Q: What does PBE0-D3(BJ)//ωB97X-D3(BJ) give for the gas-phase dissociative electron attachment e⁻ + Pt(CO)2(py) → Pt(CO)(py)⁻ + CO (py: pyridine) (remark: not checked against measurements)?
A: The thermochemical onset at 0 K is -0.09 eV.

Task: estimate the ωB97M-V//ωB97X-D3(BJ) result for the gas-phase dissociative electron attachment e⁻ + Ti(OMe)4(NHMe2) → Ti(OMe)3(NHMe2)⁻ + OCH3 (remark: not checked against measurements; a ground state's spin is unsure; spin-contaminated).
Answer: thermochemical onset at 0 K 4.10 eV

Q: What does CCSD(T)//ωB97X-D3(BJ) give for the gas-phase dissociative ionization e⁻ + CrO2Et2 → CrO2Et + C2H5⁺ + 2 e⁻ (remark: not checked against measurements; some of this molecule's thresholds have a large triples correction)?
A: The thermochemical onset at 0 K is 10.20 eV.

Q: What does CCSD(T)//ωB97X-D3(BJ) give for the reaction Sn(O₂CH)₂(g) + e⁻ → Sn(O₂CH)(g) + O₂CH⁻(g) (remark: not checked against measurements)?
A: The thermochemical onset at 0 K is 0.84 eV.

Task: estimate the ωB97M-V//ωB97X-D3(BJ) result for MoF₅⁻ formation by dissociative electron attachment to gas-phase MoF₅(hmds), with neutral hmds as co-fragment (hmds: bis(trimethylsilyl)amido) (remark: not checked against measurements).
Answer: thermochemical onset at 0 K -1.03 eV

Task: estimate the ωB97M-V//ωB97X-D3(BJ) result for the gas-phase ion-pair formation e⁻ + Sc(NH2)(OiPr)2 → Sc(OiPr)2⁺ + NH2⁻ + e⁻ (remark: not checked against measurements).
Answer: thermochemical onset at 0 K 9.10 eV

Q: What does ωB97M-V//ωB97X-D3(BJ) give for the gas-phase dissociative ionization e⁻ + VCl3(NMe2) → VCl3 + NMe2⁺ (rearranged) + 2 e⁻ (remark: not checked against measurements; unsure, as CCSD(T) disagrees)?
A: The thermochemical onset at 0 K is 8.30 eV.

Q: What does PBE0-D3(BJ)//ωB97X-D3(BJ) give for the gas-phase ion-pair formation e⁻ + SbMe2(NEtMe) → SbMe(NEtMe)⁺ + CH3⁻ + e⁻ (remark: not checked against measurements)?
A: The thermochemical onset at 0 K is 8.74 eV.

Task: estimate the CCSD(T)//ωB97X-D3(BJ) result for the gas-phase ion-pair formation e⁻ + SbH(iPr)2 → Sb(iPr)2⁺ + H⁻ + e⁻ (remark: not checked against measurements).
Answer: thermochemical onset at 0 K 9.24 eV

Task: estimate the CCSD(T)//ωB97X-D3(BJ) result for the gas-phase dissociative ionization e⁻ + YCl3(NHMe2) → YCl2(NHMe2)⁺ + Cl + 2 e⁻ (remark: not checked against measurements).
Answer: thermochemical onset at 0 K 11.18 eV

Q: What does B2GP-PLYP-D3(BJ)//ωB97X-D3(BJ) give for the gas-phase dissociative electron attachment e⁻ + Cu(acac)(NH3) → Cu(NH3)⁻ (as loosely held pieces) + acac (acac: acetylacetonato) (remark: not checked against measurements)?
A: The thermochemical onset at 0 K is 3.47 eV.

Task: estimate the PBE0-D3(BJ)//ωB97X-D3(BJ) result for the gas-phase reaction Fe(CO)₃(pyridine) + e⁻ → Fe(CO)₃⁻ + pyridine⁺ + e⁻ (py: pyridine) (remark: not checked against measurements; a ground state's spin is unsure).
Answer: thermochemical onset at 0 K 8.74 eV

Q: What does r2SCAN-D4//ωB97X-D3(BJ) give for the gas-phase ion-pair formation e⁻ + Cu(nacnac)(OH2) → Cu(OH2)⁻ (as loosely held pieces) + nacnac⁺ (rearranged) + e⁻ (nacnac: N,N'-dimethyl-2,4-pentanediiminato) (remark: not checked against measurements)?
A: The thermochemical onset at 0 K is 6.89 eV.

Task: estimate the ωB97M-V//ωB97X-D3(BJ) result for the process TeH(NiPr₂)(g) + e⁻ → Te(NiPr₂)(g) + H⁺(g) + 2e⁻ (remark: not checked against measurements).
Answer: thermochemical onset at 0 K 15.89 eV

Task: estimate the ωB97M-V//ωB97X-D3(BJ) result for the gas-phase dissociative electron attachment e⁻ + SbMe2(NEt2) → SbMe(NEt2)⁻ + CH3 (remark: not checked against measurements).
Answer: thermochemical onset at 0 K 1.48 eV

Q: What does PBE0-D3(BJ)//ωB97X-D3(BJ) give for the gas-phase ion-pair formation e⁻ + SiCl2(NMe2) → SiCl2⁻ + NMe2⁺ (rearranged) + e⁻ (remark: not checked against measurements)?
A: The thermochemical onset at 0 K is 6.91 eV.

Q: What does CCSD(T)//ωB97X-D3(BJ) give for the gas-phase ion-pair formation e⁻ + SnH(OMe)3 → SnH(OMe)2⁻ + OCH3⁺ (rearranged) + e⁻ (remark: not checked against measurements)?
A: The thermochemical onset at 0 K is 7.96 eV.

Q: What does r2SCAN-D4//ωB97X-D3(BJ) give for the gas-phase ion-pair formation e⁻ + Pt(OH)(acac) → Pt(OH)⁺ + acac⁻ + e⁻ (acac: acetylacetonato) (remark: not checked against measurements)?
A: The thermochemical onset at 0 K is 10.18 eV.

Task: estimate the PBE0-D3(BJ)//ωB97X-D3(BJ) result for the gas-phase dissociative electron attachment e⁻ + NbPhF4 → NbF4 + Ph⁻ (remark: not checked against measurements).
Answer: thermochemical onset at 0 K 1.83 eV

Q: What does B2GP-PLYP-D3(BJ)//ωB97X-D3(BJ) give for the gas-phase dissociative electron attachment e⁻ + SbCl2(NEt2) → SbCl2 + NEt2⁻ (remark: not checked against measurements)?
A: The thermochemical onset at 0 K is 1.78 eV.

Task: estimate the CCSD(T)//ωB97X-D3(BJ) result for the gas-phase dissociative electron attachment e⁻ + Zr(GeH3)Cl3 → Zr(GeH3)Cl2 + Cl⁻ (remark: not checked against measurements).
Answer: thermochemical onset at 0 K 1.58 eV

Task: estimate the CCSD(T)//ωB97X-D3(BJ) result for the gas-phase dissociative ionization e⁻ + SiCl3(NHtBu) → SiCl2(NHtBu)⁺ + Cl + 2 e⁻ (remark: not checked against measurements).
Answer: thermochemical onset at 0 K 11.38 eV

Q: What does r2SCAN-D4//ωB97X-D3(BJ) give for the gas-phase dissociative electron attachment e⁻ + SbCl3(PMe3) → SbCl2(PMe3)⁻ + Cl (remark: not checked against measurements)?
A: The thermochemical onset at 0 K is 1.44 eV.

Q: What does B2GP-PLYP-D3(BJ)//ωB97X-D3(BJ) give for the gas-phase ion-pair formation e⁻ + ZrH(iPr)3 → ZrH(iPr)2⁺ (rearranged) + iPr⁻ + e⁻ (remark: not checked against measurements)?
A: The thermochemical onset at 0 K is 8.31 eV.